DFT results

Formula, Space group, Case, Method, Remark, Result
scandium gallium aluminum nitride ScGaAl₂N₄, P3m1, uniaxial [0001] strain of +1%, r2SCAN, -, calculated E_gap 3.2 eV
half-Heusler MgNiSb, F-43m, -, PBEsol, -, "N(E) within ~0.2 eV of E_F 0.474 states/eV per atom; ⟨v_F⟩ 6.831 10⁵ m/s; direction-averaged ω_p 5.917 eV; bulk resistivity × MFP, directional mean 10.34 10⁻¹⁶ Ω m²"
lithium scandium bismuth oxide LiSc₂BiO₆, R3, at 8 GPa, r2SCAN+rVV10, -, calculated E_gap 2.5 eV
MgScNO, P4/mmm, -, r2SCAN, -, unit-cell edge length a 3.112 angstrom; c-axis length 4.366 angstrom; theoretical density 3.899 g/cm^3; mean nearest-neighbour distance 2.183 angstrom; average distance from O to its 6 nearest neighbors 2.195 angstrom
CsBrF₂, R3̄m, -1.5% (0001) biaxial strain, PBEsol, without LO-TO splitting, highest phonon wavenumber at q = 0 (without LO–TO splitting) 448 cm^-1
Ti2LiAl3, Cmmm, -, PBEsol, without LO-TO splitting, highest phonon wavenumber at q = 0 (without LO–TO splitting) 432 cm^-1
In₅P₂AsSb₂, R3m, -, PBEsol, doubtful: two programs disagree under PBEsol, mean κ_lat (T = 300 K) 8.115 W/m·K; lattice contribution to the thermal conductivity normal to the c axis at 300 K 9.184 W/m·K; directionally averaged lattice thermal conductivity at 300 K without isotope scattering 8.139 W/m·K
D022 VNi₃, -, uniaxial [001] strain of +0.8%, HSE06, without LO-TO splitting, highest phonon wavenumber at q = 0 (without LO–TO splitting) 288 cm^-1
CsCu2F3, Immm, -, r2SCAN, -, V/N 17 Å3/atom
Si₃C, Pmn2₁, -0.5% (100) biaxial strain, GFN1-xTB (tight binding), -, calculated E_gap 0.0 eV
SrYZn4, Immm, -, LDA, doubtful: it includes the strain energy of another functional's geometry, ΔE_f -0.3 eV/atom
LaHS₂, P2₁/m, -, HSE06, -, V/N 22 Å3/atom
BaSrC4, P-1, -, LDA, -, mixing energy relative to BaC₂ and SrC₂ in the C2/c structure -0.069 meV per atom
Mg2Hg3Zn3Te8, P3m1, -, HSE06, -, calculated lowest direct band-gap energy E_dir 0.915 eV; reciprocal of the direction-averaged inverse hole effective mass 0.249 m_e
In4GaPAs4, Imm2, -, HSE06, -, V/N 27 Å3/atom
niobium vanadium boride NbVB₈, C2/m, at 6 GPa, HISS, -, V/N 8 Å3/atom